DFT results

At the HSE06 level, V_{Nb} in half-Heusler NbRuSb (F-43m) shows a transition level above valence band (+1/-2) of 0.61 eV, a transition level below conduction band (+1/-2) of 0.41 eV, a transition level above valence band (-2/-3) of 0.74 eV and a transition level below conduction band (-2/-3) of 0.28 eV.
According to r2SCAN + spin-orbit coupling, negative charge carriers (e⁻) in LaTeF (P6_3/mmc) has a highest power factor over relaxation time (600 K) of 8.4 ×10¹⁰ W/(m K² s).
At the r2SCAN+U level, Cu2MnTi3(PO4)6 (P1) shows a net magnetic moment of 0.03 μB/atom.
According to r²SCAN, Ba3Sr3NbO8 (R-3m) has a quadrupole coupling size (Sr) of 70.1 MHz, a highest NQR line (Sr) of 11.7 MHz, a field gradient Vzz (Nb) of 1.76 ×10²¹ V/m², a field gradient's asymmetry (Nb) of 0.00, a quadrupole coupling size (Nb) of 13.6 MHz and a highest NQR line (Nb) of 2.27 MHz.
At the r²SCAN level, Rh3PdPt4 (I4/mmm) shows a mean spins with what they induce (Pd) of 0.32 μB and a mean spins with what they induce (Pt) of 0.37 μB.
At the revTPSS level, NbFeSb half-Heusler shows a formation energy of -0.35 eV/atom.
At the r²SCAN level, Mg2Ni3Ir (R-3m) shows a field gradient Vzz (Ir) of -17.8 ×10²¹ V/m², a field gradient's asymmetry (Ir) of 0.00, a quadrupole coupling size (Ir) of 351 MHz and a highest NQR line (Ir) of 175 MHz.
According to r²SCAN, Sr4IrSn8 (Pmm2) has a field gradient Vzz (Ir) of -10.0 ×10²¹ V/m², a field gradient's asymmetry (Ir) of 0.15, a quadrupole coupling size (Ir) of 198 MHz and a highest NQR line (Ir) of 99.5 MHz.
At the r2SCAN + spin-orbit coupling level, holes in CaInBr3 (Cmcm) shows a Seebeck coefficient at 300 K (doping 1e+21 per cm³) of 57 μV/K.
At the r2SCAN with HSE06 band edges level, Ba_{i} in Ba2HfO4 (I4/mmm) (under the most favorable growth conditions for the defect) shows a formation energy with Fermi level at valence band top (charge +2) of -2.95 eV and a formation energy with Fermi level at valence band top (charge 0) of 6.02 eV.
At the r2SCAN + spin-orbit coupling level, negative charge carriers (e⁻) in LaPdSb (P6_3/mmc) (remark: The undoped crystal's own electrons and holes change the coefficient by 10 μV/K or more up to 10²¹ per cm³ at 300 K, up to 10²¹ at 600 K and up to 10²¹ at 900 K, and the second set's often at heavier doping and lower temperature too. Those values, of which some even have their sign reversed, hang on the overlap, and on giving electrons and holes the same relaxation time) shows a Seebeck coefficient at 600 K (doping 1e+19 per cm³) of -7 μV/K.
According to r²SCAN, Ba8Pd2PtAu (P2/m) has a field gradient Vzz (Pt) of 3.75 ×10²¹ V/m² and a field gradient's asymmetry (Pt) of 0.43.
According to r²SCAN, La2Ni3IrGa4 (P-4m2) has a field gradient Vzz (Ir) of 11.4 ×10²¹ V/m² and a field gradient's asymmetry (Ir) of 0.00.
At the r²SCAN level, Sc6Sn2Si (P-62m) shows a Curie temperature of 647 K, a spin wave stiffness of 529 meV Å² and an exchange stiffness of 6.1 pJ/m.
According to r²SCAN, Cs2PoF7 (C2/c) has an energy above hull of 0.0 meV/atom, a cohesive energy of 3.49 eV/atom, a density of 5.36 g/cm³ and a formation energy with spin-orbit coupling of -2.441 eV/atom.
At the r2SCAN+rVV10 level, the 197Au nuclear gamma resonance (NGR) spectrum of RbK4AuP2 (P6_3/mmc) shows a quadrupole splitting (Au) of -6.90 mm/s, a field gradient Vzz (Au) of -65.1 ×10²¹ V/m² and a field gradient's asymmetry (Au) of 0.00.
According to r²SCAN, RbPu2O6 (P-1) has a magnetisation of 0.33 T.
According to r²SCAN, double perovskite Ca2AlNbO6 has an electron polaron mass of 5.2 m_e.
According to r2SCAN+rVV10, RbAgHgCl4 (P2_1/m) has a field gradient Vzz (Hg) of -27.0 ×10²¹ V/m², a field gradient's asymmetry (Hg) of 0.83, a quadrupole coupling size (Hg) of 253 MHz and a highest NQR line (Hg) of 140 MHz.
According to r2SCAN with HSE06 band edges, Mn on Zn's site in RbNaZn2P2 (P-3m1) (in the growth that favours it most) has a formation energy with Fermi level at valence band top (charge 0) of 0.96 eV.
According to r2SCAN with HSE06 band edges, Mo_{V} in α-Mg2V2O7 (Wyck. 4e, frac. coords 0.36 0.74 0.03, defect's lowest-energy growth limit) (remark: further charges may be stable) has a formation energy with Fermi level in mid gap of -0.12 eV.
According to r²SCAN, La4CoRh (C2/m) has a rms Fermi velocity of 3.73 ×10⁵ m/s and a spin polarisation of current of 9 %.
At the r2SCAN + spin-orbit coupling level, Sc8CoCu2 (C2/m) shows a magnetic anisotropy constant of 0.0043 MJ/m³ and a magnetic anisotropy energy of 0.0059 meV per magnetic atom.
According to r²SCAN, MoNiAsO (Pmmn) has a nearest neighbours (Mo–O) of 2.09 Å and a nearest neighbours (Ni–As) of 2.23 Å.
According to r²SCAN, Zn4P6N12Se (I-43m) (calculated at 300 K) has a lattice thermal conductivity in 100 nm grains of 7.1 W/(m K) and a heat capacity weighted anharmonic linewidth percent of frequency of 0.71.
According to r²SCAN, the 193Ir nuclear gamma resonance (NGR) spectrum of RhIr2Si2 (P-3m1) has a quadrupole splitting (Ir) of 0.43 mm/s, a field gradient Vzz (Ir) of 2.80 ×10²¹ V/m² and a field gradient's asymmetry (Ir) of 0.00.
According to r2SCAN + spin-orbit coupling, BaCo2Ga2 (Fddd) has a magnetic anisotropy constant of 0.32 MJ/m³ and a magnetic anisotropy energy of 0.10 meV per magnetic atom.
At the r2SCAN + spin-orbit coupling level, BaMn2O3 (Immm) shows an orbital moments (spins along [−0.48 1 0], Mn) of 0.001 μB and an orbital moments (spins along c, Mn) of 0.002 μB.
At the r2SCAN with HSE06 band edges level, N_{B} in Sr2BN2F (Pnma) (under the most favorable growth conditions for the defect) (remark: further charges may be stable) shows a formation energy with Fermi level in mid gap of 1.50 eV.
At the r²SCAN level, the 197Au nuclear gamma resonance (NGR) spectrum of FePt6Au (P4/mmm) shows a quadrupole splitting (Au) of 0.41 mm/s, a field gradient Vzz (Au) of 3.87 ×10²¹ V/m² and a field gradient's asymmetry (Au) of 0.00.
According to r2SCAN + spin-orbit coupling, p-type carriers in CaBi2O6 (P4_2/mnm) (remark: The undoped crystal's own electrons and holes change the coefficient by 10 μV/K or more up to 10¹⁹ per cm³ at 300 K, up to 10²⁰ at 600 K and up to 10²¹ at 900 K, and the second set's often at heavier doping and lower temperature too. Those values, of which some even have their sign reversed, hang on the gap, and on giving electrons and holes the same relaxation time. r2SCAN usually makes a gap too narrow. HSE06 gives these bands a gap of 0.99 eV) has a Seebeck coefficient at 900 K (doping 1e+20 per cm³) of 1 μV/K.
At the r2SCAN + spin-orbit coupling level, Fe2Ni2Pd3 (C2/m) shows a magnetic anisotropy constant of 0.36 MJ/m³, a magnetic anisotropy energy of 0.052 meV per magnetic atom, a magnetic anisotropy field of 0.80 T, a magnetic hardness parameter of 0.59 and a bound on the energy product of 258 kJ/m³.